First-principles data

oxygen on a monolayer of Re on Tc on Re(0001) at -2% strain by the mean of r²SCAN and BEEF-vdW => oxygen adsorption energy (θ = 1/4 ML) -3.41 eV, oxygen adsorption energy for the coverage step from 1/4 to 1/2 ML -3.27 eV, adsorption energy of oxygen on increasing the coverage from 1/2 to 1 ML -2.84 eV, Δφ(θ = 1/4 ML) 0.21 eV, wavenumber of the perpendicular mode of adsorbed O at 1/4 ML 561 1/cm, energy change ΔE for reversing the order of the top two layers beneath an oxygen adlayer -0.18 eV/atom
oxygen on a monolayer of Ru on Pd(111) at -2% strain by RPA (GPAW, k points: 12) => oxygen adsorption energy (θ = 1/4 ML) -2.81 eV
oxygen chemisorbed on a one-atom-thick aluminum overlayer on the (0001) face of ruthenium by PET-MAD (a learned potential) => oxygen adsorption energy (θ = 1/4 ML) -5.16 eV, oxygen adsorption energy for the coverage step from 1/4 to 1/2 ML -5.17 eV, adsorption energy of oxygen on increasing the coverage from 1/2 to 1 ML -5.82 eV, wavenumber of the perpendicular mode of adsorbed O at 1/4 ML 430 1/cm
oxygen on a monolayer of Ni on Pt(111) at -2.5% strain by the mean of r²SCAN and BEEF-vdW => oxygen adsorption energy (θ = 1/4 ML) -2.78 eV, wavenumber of the perpendicular mode of adsorbed O at 1/4 ML 418 1/cm, energy change ΔE for reversing the order of the top two layers beneath an oxygen adlayer 0.54 eV/atom
oxygen on the (110) face of iron subjected to +8% strain by BEEF-vdW (Quantum ESPRESSO, free layers: 2, k points: 12, layers: 4) => oxygen adsorption energy (θ = 1/4 ML) -3.38 eV
O on Ir–Os–Ir(111) under +2% strain by the mean of r²SCAN and BEEF-vdW => oxygen adsorption energy (θ = 1/4 ML) -1.50 eV, wavenumber of the perpendicular mode of adsorbed O at 1/4 ML 433 1/cm, energy change ΔE for reversing the order of the top two layers beneath an oxygen adlayer -0.048 eV/atom
oxygen chemisorbed on a one-atom-thick ruthenium overlayer on the (111) face of platinum by the mean of r²SCAN and BEEF-vdW => oxygen adsorption energy (θ = 1/4 ML) -3.12 eV, oxygen adsorption energy for the coverage step from 1/4 to 1/2 ML -2.63 eV, adsorption energy of oxygen on increasing the coverage from 1/2 to 1 ML -2.31 eV, Δφ(θ = 1/4 ML) -0.03 eV, wavenumber of the perpendicular mode of adsorbed O at 1/4 ML 397 1/cm, energy change ΔE for reversing the order of the top two layers beneath an oxygen adlayer 0.41 eV/atom
oxygen on a monolayer of Zr on Hf on Zr(0001) at -1.3% strain by HSE06 (VASP) => oxygen adsorption energy (θ = 1/4 ML) -6.10 eV, Δφ(θ = 1/4 ML) -0.25 eV
O on the Pd(111)-supported Ir monolayer with an interlayer of Pt by r²SCAN (VASP, free layers: 2, k points: 12, layers: 6) => oxygen adsorption energy (θ = 1/4 ML) -2.29 eV
O on Al–Ag–Al(111) under -4.5% strain by the mean of r²SCAN and BEEF-vdW (remark: a layer is far from its own lattice) => oxygen adsorption energy (θ = 1/4 ML) -4.28 eV, wavenumber of the perpendicular mode of adsorbed O at 1/4 ML 432 1/cm, energy change ΔE for reversing the order of the top two layers beneath an oxygen adlayer 2.1 eV/atom
oxygen on the (111) face of nickel subjected to +5% strain by the mean of r²SCAN and BEEF-vdW => oxygen adsorption energy (θ = 1/4 ML) -2.58 eV, energy change ΔE for reversing the order of the top two layers beneath an oxygen adlayer 0.00 eV/atom
oxygen on the (111) face of palladium subjected to +1.5% strain by RPA (VASP, free layers: 2, k points: 12, layers: 4) => oxygen adsorption energy (θ = 1/4 ML) -1.39 eV, oxygen adsorption energy for the coverage step from 1/4 to 1/2 ML -0.72 eV